- ZrHf2SSe5 (Cm, #8): r2SCAN+D3(BJ) incompressibility 35 GPa
- ordered Hf0.5Zr0.5S1.5Te0.5 (P3m1, #156), neutral S monovacancy (V_S) (site 1 of 3), pure-element reservoirs, 24-atom supercell: SevenNet-l3i5 (machine-learned potential) (remark: doubtful: it includes the strain energy of another functional's geometry) defect formation energy 3.6 eV
- ordered ZrSn0.5Ge0.5O4 (I-42m, #121): r²SCAN C33 323.7 GPa, C44 44.81 GPa, highest zone-center phonon frequency of the computed cell 749.4 cm⁻¹, polycrystalline Poisson's ratio ν (Hill average) 0.345, vL (polycrystal) 7.053 km/s, polycrystalline transverse sound velocity 3.433 km/s
- AgTi3 (P6_3/mmc, #194): PBEsol electronic density of states near the Fermi level (within about 0.2 eV) 1.614 states/eV per atom
- macedonite (TiPbO3), neutral Li interstitial (Li_i), supercell size: 30 atoms: PBE+U (remark: doubtful) total magnetic moment per cell 0.000 μ_B, maximum site-projected spin moment 0.004 μ_B
- K2CaC2O6 (C2/m), neutral K vacancy, 33-atom cell: PBEsol (remark: doubtful: it relaxed to a cell whose proportions differ from the given one's by over 8%) calculated largest energy gap near the Fermi level 4.554 eV, calculated energy gap between occupied and unoccupied states 0.000 eV
- hexagonal CuS: PBE electronic density of states near the Fermi level (within about 0.4 eV) 0.327 states/eV per atom
- Pb2Pd (I4/mcm, #140), substitutional Au impurity at the Pd site (Au_Pd), 1-in-8 replacement: r²SCAN (remark: doubtful: it includes the strain energy of another functional's geometry) substitution energy E_sub 0.5 eV
- Mo2WSi6 (C222, #21): PET-OMat-S+D3(BJ) (machine-learned potential) Hill shear modulus 148.3 GPa, E_VRH 364.3 GPa, polycrystalline Poisson's ratio ν (Hill average) 0.228, vL (polycrystal) 7.413 km/s, polycrystalline transverse sound velocity 4.400 km/s, Debye temperature from elastic constants 615.2 K
- Al2Ru(100) slab (I4/mmm, #139), 6.2 Å thin film: PET-OMAD-S (machine-learned potential) surface energy 2.5 J/m^2
- GeSi2N4(010) slab (P2_1/m, #11), 4.4 Å thin film: PBEsol E_vac − E_CBM 5.3 eV
- In2Al3P5 (Imm2), (100) surface, 8.0 Å film: RPBE+D3(BJ) valence band maximum below the vacuum level 5.6 eV